4H-SiC(0001), with one H on each top Si atom, after replacing 9.2 H per nm² by F, removal of one surface atom as SiF(g), surface unit cell of 0.98 nm²; r²SCAN+rVV10 (remark: not checked against measurements; a rebuilt layer, which a real surface needn't reach; an upper bound; on the hexagonally stacked one of this polytype's two terraces); energy required for removal at the least strongly held site found, any ligands being taken from the surface 9.63 eV
initially bare TiN(100), after replacing 1.4 N per nm² by O, removal of one surface atom as Ti(g), 0.71 nm² cell; r²SCAN+rVV10 (remark: not checked against measurements; an upper bound); energy required for removal at the least strongly held site found, any ligands being taken from the surface 7.92 eV
initially bare Si0.5Ge0.5(100), with buckled dimers (p(2×2)), after adsorbing 16.3 F per nm², removal of one surface atom as GeF4(g), 1.23 nm² cell; rev-vdW-DF2//r²SCAN+rVV10 (remark: not checked against measurements; a rebuilt layer, which a real surface needn't reach; an upper bound; one random arrangement of the alloy); energy required for removal at the least strongly held site found, any ligands being taken from the surface 4.39 eV
initially bare amorphous InGaZnO4, after replacing 3.4 O per nm² by 2 F each, removal of one surface atom as InF3(g), 1.16 nm² cell; rev-vdW-DF2//r²SCAN+rVV10 (remark: not checked against measurements; a rebuilt layer, which a real surface needn't reach; an upper bound; one patch of a glass that a learned potential made); energy required for removal at the least strongly held site found, any ligands being taken from the surface 5.99 eV
hydroxylated wurtzite ZnO(0001), with 5.6 bridging OH per nm², after adsorbing 7.4 HCl per nm², removal of one surface atom as H2O(g), 1.08 nm² cell; r²SCAN+rVV10 (remark: not checked against measurements; a rebuilt layer, which a real surface needn't reach; an upper bound; the polar slab has an unscreened field); energy required for removal at the least strongly held site found, any ligands being taken from the surface 1.36 eV
initially bare RuAl(110), after adsorbing 8.0 O per nm², removal of one surface atom as RuO4(g), 1.00 nm² cell; rev-vdW-DF2//r²SCAN+rVV10 (remark: not checked against measurements; a rebuilt layer, which a real surface needn't reach; an upper bound; r2SCAN+rVV10's magnetism here may be an artefact); energy required for removal at the least strongly held site found, any ligands being taken from the surface 13.52 eV
F/InP(110) with 10.9 F atoms nm⁻² adsorbed on the originally clean surface, removal of one surface atom as InF3(g), surface unit cell of 1.47 nm²; RPBE//r²SCAN+rVV10 (remark: not checked against measurements; a rebuilt layer, which a real surface needn't reach; an upper bound); energy required for removal at the least strongly held site found, any ligands being taken from the surface 2.19 eV
Si(100)-p(2×2) + 8.5 Cl/nm², adsorbed on the bare buckled-dimer surface, removal of one surface atom as SiCl3(g), surface unit cell of 1.18 nm²; rev-vdW-DF2//r²SCAN+rVV10 (remark: not checked against measurements; a rebuilt layer, which a real surface needn't reach; an upper bound); energy required for removal at the least strongly held site found, any ligands being taken from the surface 2.80 eV
H adsorbed on clean Al(100), coverage 3.1 nm⁻², removal of one surface atom as Al(g), surface unit cell of 1.27 nm²; r²SCAN+rVV10 (remark: not checked against measurements; an upper bound); energy required for removal at the least strongly held site found, any ligands being taken from the surface 4.44 eV
pristine monoclinic ZrO2(-111) slab after adding 5.3 HBr per nm² as adsorbate, removal of one surface atom as H2O(g), surface unit cell of 1.33 nm²; r²SCAN+rVV10 (remark: not checked against measurements; a rebuilt layer, which a real surface needn't reach; an upper bound); energy required for removal at the least strongly held site found, any ligands being taken from the surface 1.44 eV
(0001) face of low quartz (SiO2), initially adsorbate-free and closed by Si–O–Si linkages, with HBr adsorbed to an areal density of 4.9 nm⁻², removal of one surface atom as H2O(g), surface unit cell of 1.44 nm²; r²SCAN+rVV10 (remark: not checked against measurements; a rebuilt layer, which a real surface needn't reach; an upper bound); energy required for removal at the least strongly held site found, any ligands being taken from the surface 1.05 eV
GaN(0001) surface with 3/4 ML OH and 1/4 ML H2O atop Ga, after substitution of Cl for 2.9 OH per nm², removal of one surface atom as GaCl3(g), surface unit cell of 1.05 nm²; rev-vdW-DF2//r²SCAN+rVV10 (remark: not checked against measurements; an upper bound; the polar slab has an unscreened field; the starting surface has a lower form); energy required for removal at the least strongly held site found, any ligands being taken from the surface 6.54 eV
Br adsorbed on clean Mo(110), coverage 7.2 nm⁻², removal of one surface atom as Mo(g), surface unit cell of 0.84 nm²; r²SCAN+rVV10 (remark: not checked against measurements; an upper bound); energy required for removal at the least strongly held site found, any ligands being taken from the surface 7.02 eV
initially bare Ru(0001), after adsorbing 7.9 Br per nm², removal of one surface atom as RuBr3(g), 0.76 nm² cell; rev-vdW-DF2//r²SCAN+rVV10 (remark: not checked against measurements; an upper bound); energy required for removal at the least strongly held site found, any ligands being taken from the surface 6.90 eV
AlN(10-10), with one OH on each top Al and one H on each top N, after replacing 4.3 OH per nm² by F, removal of one surface atom as AlF3(g), surface unit cell of 0.93 nm²; HSE06//r²SCAN+rVV10 (remark: not checked against measurements; an upper bound; the starting surface has a lower form); energy required for removal at the least strongly held site found, any ligands being taken from the surface 6.76 eV
rearranged fluorinated rutile TiO2(110) with F at terminal and bridging sites, after HF adsorption to a coverage of 7.0 nm⁻², removal of one surface atom as H2O(g), surface unit cell of 1.15 nm²; HSE06//r²SCAN+rVV10 (remark: not checked against measurements; a rebuilt layer, which a real surface needn't reach; an upper bound; sensitive to the slab's thickness); energy required for removal at the least strongly held site found, any ligands being taken from the surface 0.98 eV